a-SiO2 with a surface OH coverage of 4.1 per nm², bis(ethylcyclopentadienyl)ruthenium adsorbed on a full inhibitor layer of tris(dimethylamino)(methyl)silane (bound by SiMe(NMe2)3 + H* → SiC5H15N2* + C2H7N; 1.4 per nm²), less one molecule per cell,, 1.45 nm² periodic slab model / r²SCAN+rVV10 (remark: one patch of a glass that a learned potential made; the slab has a lower form) / shortest distance from the molecule's Ru to the surface's H: 2.47 Å / height of the precursor's Ru above the undisturbed layer's top heavy atom: -0.6 Å / net Bader charge of the adsorbed molecule: 0.07 e
wurtzite CoO(0001) with 5.7 bridging OH per nm² (a model of native cobalt oxide), bis(ethylcyclopentadienyl)ruthenium adsorbed, 1.40 nm² periodic slab model / r²SCAN+rVV10 / shortest distance from the molecule's Ru to the surface's H: 2.66 Å / net Bader charge of the adsorbed molecule: 0.00 e
a-Al2O3 with a surface OH coverage of 7.2 per nm², bis(cyclopentadienyl)ruthenium adsorbed, 1.11 nm² periodic slab model / r²SCAN+rVV10 (remark: one patch of a glass that a learned potential made; the slab has a lower form) / shortest distance from the molecule's Ru to the surface's H: 2.82 Å / net Bader charge of the adsorbed molecule: 0.02 e